First-principles data

With r²SCAN+rVV10, we obtain for Cu3InAlBi3 (P-1) an average volume per atom of 23 A^3/atom.
With r²SCAN+rVV10, we obtain for SiSO4 (C2) a ΔEf of -2.0 eV per atom.
With r2SCAN, we obtain for TbMn4Fe8 (Fmm2) (remark: 4f moments left out) a max. atomic moment of 3.61 Bohr magnetons, a μ0M of 1.25 T, a magnitude of the spin polarisation of the Fermi-level density of states of 30 % and an E(lowest non-FM order) − E(FM) of -85 meV per magnetic atom.
Calculations on MgV2(BO3)2 (Pnnm) (double counting: following, bands: r2scan, kelvin: 600) with r²SCAN+DMFT at 600 K, paramagnetic yield a DMFT band gap in the paramagnetic phase of 4.0 eV, a largest long-lived local moment of the paramagnet along a single axis from dynamical mean-field theory of 2.95 Bohr magnetons and a largest DMFT instantaneous local moment m_inst along the spin quantisation axis of 3.01 Bohr magnetons.
Calculations on Tl2MoSe4 (C2) with r²SCAN+rVV10 yield a total magnetic moment per atom of 0.0 μ_B/atom.
In the lab, CoO (Fm-3m) shows a shear modulus of 70 GPa (cubic, 293 K, polycrystal average from single-crystal data) and a Young's modulus of 191 GPa (polycrystal, 298 K). With r²SCAN+U, we obtain for cubic CoO (Fm-3m) a G of 80 GPa and a modulus of elasticity in tension of 210 GPa.
With r2SCAN, we obtain for Zr2Rh3Si4 (Cmce) a ΔEf of -1.0 eV per atom.
Calculations on InCr2Mo5O12 (R3) with r²SCAN+U yield a ΔEf of -2.0 eV per atom.
Calculations on ZnTiN2 (P3m1) with r2SCAN yield an average volume per atom of 11 A^3/atom.
Calculations on La2PdIrO6 (Ima2) with r2SCAN yield a max. atomic moment of 0.49 Bohr magnetons, a μ0M of 0.08 T, a magnitude of the spin polarisation of the Fermi-level density of states of 99 % and an E(lowest non-FM order) − E(FM) of 8 meV per magnetic atom.
With r²SCAN+rVV10, we obtain for Sc2MnAlBi (P21) a theoretical band gap of 0.0 eV.
With r²SCAN+rVV10, we obtain for Ga3RhO6 (R3) a total magnetic moment per atom of 0.0 μ_B/atom.
Calculations on PrNiSb (F-43m) with r2SCAN yield an average volume per atom of 23 A^3/atom.
With r²SCAN+U+rVV10, we obtain for Tl3FeI5 (Pma2) a max. atomic moment of 3.56 Bohr magnetons, a μ0M of 0.00 T and an E(lowest non-FM order) − E(FM) of -7 meV per magnetic atom.
With HSE06, we obtain for LiMn6O12 (P2/m) a ΔEf of -1.6 eV per atom.
Calculations on Ta3SiBi2 (P-1) with r2SCAN yield a total magnetic moment per atom of 0.0 μ_B/atom.